Calculated properties

DFT-PBEsol run on RuIrNi₃Al₅ (P1) finished: volume per atom = 13 Å3/atom
DFT-PBEsol run on K2LiP (Cmcm) finished: volume per atom = 28 Å3/atom
DFT-PBEsol run on LiHTe (Pmc21), +0.75% biaxial strain in the (100) plane finished: volume per atom = 22 Å3/atom
DFT-PBEsol run on La₂PdCuO₆ (R3̄), (0001)-plane biaxial strain: +3% finished: volume per atom = 12 Å3/atom
DFT-r2SCAN run on InScGe₂O₇ (C2/m), ordered C2 structure with 67% unlike-atom pairs finished: volume per atom = 13 Å3/atom
DFT-r2SCAN run on Ta₅Pd₂ (I4/mmm), +2.4% strain applied along the [100] axis finished: volume per atom = 17 Å3/atom
DFT-r2SCAN run on Hf₂Co (I4/mcm) finished: volume per atom = 18 Å3/atom
DFT-PBEsol run on La₂TbAg (P4/mmm) finished: volume per atom = 29 Å3/atom
DFT-r2SCAN run on Ag₁₃In₃ (Amm2), +2% strain applied along the [100] axis finished: volume per atom = 18 Å3/atom
DFT-HSE06 run on VRu₃ (Pm3̄m) finished: volume per atom = 13 Å3/atom
SOGGA run on RbKNaSb (P63mc) finished: volume per atom = 38 Å3/atom
DFT-r2SCAN run on NbIr₃Ga₂ (P4/mmm), under 5 GPa finished: volume per atom = 14 Å3/atom